{"formula": "RuNiGe4", "sg": "I4/mcm, #140", "xc": "HSEsol", "DOS within ~0.4 eV of EF [states/eV per atom]": 0.312}
{"formula": "Sc4Pd2CuGa", "sg": "R-3m, #166", "case": "neutral copper antisite on the gallium site (Cu_Ga), 32-atom host supercell", "xc": "MS-B86bl", "DOS within ~0.4 eV of EF [states/eV per atom]": 0.615}
{"formula": "La3SnO3", "sg": "C2/m, #12", "case": "indium substitutional on tin (In_Sn), sublattice concentration 1/4", "xc": "HSE", "remark": "doubtful: the average over energy may be far from the value at the Fermi level itself, and can even change the other way", "DOS within ~0.4 eV of EF [states/eV per atom]": 0.118}
{"formula": "Hf3Zr5N8", "sg": "R-3m, #166", "xc": "N12", "DOS within ~0.4 eV of EF [states/eV per atom]": 0.317}
{"formula": "Zr5Si3N", "sg": "P63/mcm, #193", "case": "niobium substitutional on zirconium (Nb_Zr) (8-fold site), sublattice concentration 1/20", "xc": "HSE", "DOS within ~0.4 eV of EF [states/eV per atom]": 0.295}
{"formula": "CrNi8", "sg": "I4/mmm", "xc": "GGA-PBEsol", "DOS within ~0.4 eV of EF [states/eV per atom]": 1.543, "spin polarization P close to the Fermi level [%]": -13.41, "largest on-site spin moment [μB]": 0.226}
{"formula": "Ca2MnPd9", "sg": "P4/mmm", "case": "neutral Pd-on-Ca antisite, 24-atom cell", "xc": "SCAN+rVV10", "DOS within ~0.4 eV of EF [states/eV per atom]": 0.810, "spin polarization P close to the Fermi level [%]": -12.87, "total spin magnetic moment of the cell [μB]": 11.54, "largest on-site spin moment [μB]": 4.195}
{"formula": "tetragonal Pt3Al", "sg": "P4/mbm, #127", "case": "gold substitutional on aluminum (Au_Al), sublattice concentration 1/8", "xc": "HSE", "DOS within ~0.4 eV of EF [states/eV per atom]": 0.523}
{"formula": "MnFe7", "sg": "I4/mmm, #139", "xc": "MVS", "remark": "doubtful: the result may owe much to the strain of another method's geometry", "DOS within ~0.4 eV of EF [states/eV per atom]": 0.714, "spin polarization P close to the Fermi level [%]": -65.30, "largest on-site spin moment [μB]": 3.377}
{"formula": "NiBi2O6", "sg": "Pnnm, #58", "case": "neutral nickel vacancy (V_Ni), 36-atom host supercell", "xc": "GGA-PBEsol", "DOS within ~0.4 eV of EF [states/eV per atom]": 0.262}
{"formula": "Ca2Zn3GaGe4", "sg": "P-4m2, #115", "case": "neutral zinc antisite on the germanium site (Zn_Ge) (site 3 of 3), 30-atom host supercell", "xc": "r²SCAN", "DOS within ~0.4 eV of EF [states/eV per atom]": 0.254}
{"formula": "Au4In7Bi", "sg": "P-43m, #215", "case": "antimony substitutional on bismuth (Sb_Bi), sublattice concentration 1/4", "xc": "r²SCAN", "remark": "doubtful", "DOS within ~0.4 eV of EF [states/eV per atom]": 0.290}
{"formula": "HfCuSn", "sg": "P31m, #157", "xc": "r²SCAN+D3(BJ)-ATM+SOC", "DOS within ~0.4 eV of EF [states/eV per atom]": 0.415}
{"formula": "W4Ag", "sg": "I4/m", "case": "Cd substituting for Ag, 1 in 5", "xc": "GGA-PBEsol", "DOS within ~0.4 eV of EF [states/eV per atom]": 0.756}
{"formula": "Nb5W2Mo5", "sg": "C2/m, #12", "case": "tantalum substitutional on niobium (Ta_Nb) (next to 6 Mo, 6 Nb and 2 W), sublattice concentration 1/15", "xc": "r²SCAN", "DOS within ~0.4 eV of EF [states/eV per atom]": 0.585}
{"formula": "Al4Ta2C5", "sg": "C2/m, #12", "xc": "HSE", "DOS within ~0.4 eV of EF [states/eV per atom]": 0.099}
{"formula": "Ca2Ir4Ga3Sn", "sg": "P-4m2, #115", "case": "neutral iridium vacancy (V_Ir) (site 1 of 3), 30-atom host supercell", "xc": "GGA-PBEsol", "DOS within ~0.4 eV of EF [states/eV per atom]": 0.432}
{"formula": "MgPd6Zn5", "sg": "Cmmm", "case": "neutral Zn vacancy (site 2 of 3), 36-atom cell", "xc": "GGA-PBEsol", "DOS within ~0.4 eV of EF [states/eV per atom]": 0.230}
{"formula": "Ti2Al2Hf2C5", "sg": "R-3m", "case": "Si substituting for C (5-fold site), 1 in 15", "xc": "HSE", "remark": "doubtful: the cells may differ in a second way, such as a distortion that only some of them made, so their differences needn't come from the stated change", "DOS within ~0.4 eV of EF [states/eV per atom]": 0.211}
{"formula": "PtAgBi6", "sg": "R-3", "xc": "r²SCAN", "remark": "doubtful", "DOS within ~0.4 eV of EF [states/eV per atom]": 0.463}
{"formula": "Ta4FeZn", "sg": "P4/mcc, #124", "case": "neutral iron antisite on the zinc site (Fe_Zn), 24-atom host supercell", "xc": "optPBE-vdW", "DOS within ~0.4 eV of EF [states/eV per atom]": 1.079}
{"formula": "Y2Pt3PdGa4", "sg": "P-4m2, #115", "case": "neutral platinum vacancy (V_Pt) (4-fold site), 30-atom host supercell", "xc": "r²SCAN", "DOS within ~0.4 eV of EF [states/eV per atom]": 0.527}
{"formula": "HfTi3C2N2", "sg": "P4mm, #99", "case": "vanadium substitutional on titanium (site 1 of 3), sublattice concentration 1/12", "xc": "GGA-PBEsol", "DOS within ~0.4 eV of EF [states/eV per atom]": 0.317, "spin polarization P close to the Fermi level [%]": 3.93, "total spin magnetic moment of the cell [μB]": 0.613, "largest on-site spin moment [μB]": 0.676}
{"formula": "Zr2TiVC4", "sg": "R3m", "case": "W substituting for V, 1 in 4", "xc": "HSE", "DOS within ~0.4 eV of EF [states/eV per atom]": 0.201}
{"formula": "Ni6PtGe4", "sg": "P3m1, #156", "case": "indium substitutional on germanium (In_Ge) (site 1 of 4), sublattice concentration 1/12", "xc": "HSE", "DOS within ~0.4 eV of EF [states/eV per atom]": 0.325}
{"formula": "Nb2AlC MAX phase", "sg": "P63/mmc, #194", "case": "silver substitutional on aluminum (Ag_Al), 25% Ag doping", "xc": "DFT-LDA", "DOS within ~0.4 eV of EF [states/eV per atom]": 0.424}
{"formula": "U3Fe2NiAl3", "sg": "P-62m, #189", "case": "cadmium substitutional on aluminum (Cd_Al), sublattice concentration 1/9", "xc": "r²SCAN", "remark": "doubtful", "DOS within ~0.4 eV of EF [states/eV per atom]": 1.137, "spin polarization P close to the Fermi level [%]": 47.20, "total spin magnetic moment of the cell [μB]": 12.72, "largest on-site spin moment [μB]": 2.162}
{"formula": "La4NP2Sb", "sg": "Cmcm", "xc": "r²SCAN", "DOS within ~0.4 eV of EF [states/eV per atom]": 0.137}
{"formula": "BaIrGe", "sg": "P213, #198", "xc": "HSE", "DOS within ~0.4 eV of EF [states/eV per atom]": 0.515}
{"formula": "Ni3Cu4", "sg": "I4/mmm, #139", "case": "neutral nickel antisite on the copper site (Ni_Cu) (site 1 of 2), 35-atom host supercell", "xc": "r²SCAN", "DOS within ~0.4 eV of EF [states/eV per atom]": 0.813, "spin polarization P close to the Fermi level [%]": -41.38, "largest on-site spin moment [μB]": 0.707}
{"formula": "Sc2Rh5B2Si", "sg": "P4/mbm, #127", "case": "antimony substitutional on silicon (Sb_Si), sublattice concentration 1/4", "xc": "r²SCAN", "DOS within ~0.4 eV of EF [states/eV per atom]": 0.248}
{"formula": "La2SnGe2", "sg": "P4/mbm, #127", "xc": "vdW-DF3-opt2", "DOS within ~0.4 eV of EF [states/eV per atom]": 0.454}